diamond (carbon), Cl(C), charge +2, spin 1/2, about C3v symmetry, nucleus: C with 4 C at 1.48 to 1.55 Å, 1.48 Å from the atom with the most spin, mean of 3 alike; r2SCAN on HSE06 geometries (remark: in a test radical the isotropic part was over 25% off the all-electron value); carbon-13 contact hyperfine coupling -20.4 MHz; axial component b of the carbon-13 hyperfine tensor (A∥ = a + 2b) 0.91 MHz
4H-carborundum [No. 186], Cᵢ–Fᵢ center, 4H polytype, charge -2, spin 1/2, about Cs symmetry, nucleus: C with 4 Si at 1.86 to 1.95 Å, 2.74 Å from the atom with the most spin, mean of 2 alike; DD-PBE0 on HSE06 geometries; carbon-13 contact hyperfine coupling 11.6 MHz; axial component b of the carbon-13 hyperfine tensor (A∥ = a + 2b) 1.49 MHz; N↑ − N↓ in the atom's Voronoi cell 0.015 electrons